Calculated properties

Within rev-vdW-DF2, the reaction Hf(N(CH3)2)3(NH3)(Cp)* → Hf(N(CH3)2)3(NH2)(Cp)* + H* on Hf/N-terminated HfN(100) (remark: a much lower path may exist) is found to have a length of the breaking N-H bond in the transition state of 1.25 angstrom, an imaginary frequency of the transition state (magnitude, rigid slab) of 1086 1/cm, a net Bader charge on the adsorbate in the activated complex of -0.41 e and an E$_{ZPE}$(TS) − E$_{ZPE}$(IS) of -0.13 eV.
N$_2$H$_4$(ads) → NH$_2$NH(ads) + H(ads) on Ru(10$\bar{1}$5) at an O precoverage of 8.9 nm⁻² (1.35 nm² cell) was studied in rev-vdW-DF2 (remark: the layer rearranges into a higher form than its reference, and a lower one may exist; the search may have missed a lower arrangement of the layer), where its length of the breaking N-H bond in the transition state equals 1.61 angstrom, its imaginary frequency of the transition state (magnitude, rigid slab) equals 887 1/cm, its net Bader charge on the adsorbate in the activated complex equals 0.03 e and its E$_{ZPE}$(TS) − E$_{ZPE}$(IS) equals -0.23 eV.
the reaction NH* → H* + N* on Ir(100) was studied in rev-vdW-DF2, where its length of the breaking N-H bond in the transition state equals 1.43 angstrom, its imaginary frequency of the transition state (magnitude, rigid slab) equals 1211 1/cm, its net Bader charge on the adsorbate in the activated complex equals -0.60 e and its E$_{ZPE}$(TS) − E$_{ZPE}$(IS) equals -0.20 eV.
the reaction HMe-amd* → Me-amd* + H* on Co(0001) (HMe-amd: N,N'-dimethylacetamidine, Me-amd: N,N'-dimethylacetamidinate) was studied in rev-vdW-DF2, where its length of the breaking N-H bond in the transition state equals 1.40 angstrom, its imaginary frequency of the transition state (magnitude, rigid slab) equals 1154 1/cm, its net Bader charge on the adsorbate in the activated complex equals -0.31 e and its E$_{ZPE}$(TS) − E$_{ZPE}$(IS) equals -0.19 eV.